At the PBE+D3(BJ) level, TiPtS$_2$Se$_2$ (#10) shows an isotropic shear modulus μ (Hill approximation) of 23.79 GPa, a polycrystalline Young's modulus (Hill) of 59.96 GPa and a Poisson's ratio (Hill) of 0.260.
According to r2SCAN, NaYAsBr (#160) (+2% (0001) biaxial strain) has a lowest optical-branch frequency at the BZ center (negative for an imaginary mode) of 61.70 cm^-1 and an average ε$_∞$ of 5.571.